Calculated properties

At the r2SCAN level, the (10-11) surface of FeNi6 [R-3] (12.3 Å film) shows a work function Φ of 4.36 eV.

At the r2SCAN level, the (010) surface plane of AlZr$_2$Si$_2$ [C2/c, monoclinic] (5.2 Å thick) shows a mean NN distance of 2.543 Å, a film thickness measured between the outermost atomic centers of 3.907 Å and a minimum nearest-neighbour distance of 2.385 Å.

According to PBEsol, Pd3Au2In2Sn [R3m] (remark: without LO-TO splitting) has a highest Γ-point phonon frequency of 206 cm⁻¹.

According to HSE06, the (001) surface of ZrGa2Al3 [C2/c] (11.7 Å film) has a work function Φ of 4.06 eV.

At the HSE06 level, the (110) surface plane of PdRb$_2$F$_3$Cl [Amm2, orthorhombic] (7.1 Å thick) shows an electron affinity of 2.13 eV.

At the HISS level, Ni$_{Rh}$ in a sheet of RhSbS$_3$ (1 out of 8) (remark: doubtful) shows an E$_{vac}$ − E$_{VBM}$ of 5.96 eV.

At the vdW-DF2 level, Ag substituting for Pd (next to 4 Cu, 4 Mg and 6 Pd) in Mg4Pd5Cu [P4/mmm] (1 in 20) shows a substitution energy E$_{sub}$ of 0.83 eV.

At the rVV10 level, a 2D sheet of GeSiS$_3$ [P2$_1$/c, monoclinic] (1 ML) shows a formation energy from the elements of -0.54 eV per atom.

According to HSE06, Zn$_6$S$_5$Se [C222, orthorhombic] has a lattice parameter a of 5.472 Å, a b-axis length of 16.41 Å and a c-axis length of 5.471 Å.

At the HSE06 level, BaCuSF [P4/nmm] shows a mean atomic volume of 19.2 Å³/atom.

According to PBEsol, Sn substituting for Pd in Pd2In3 [P-3m1] (1 in 12) (remark: doubtful) has a substitution energy E$_{sub}$ of 2.00 eV.

According to MS-PBEl, Cu$_3$Ba$_4$ [C2/m, monoclinic] has an electronic density of states near the Fermi level (within about 0.4 eV) of 0.840 states/eV per atom.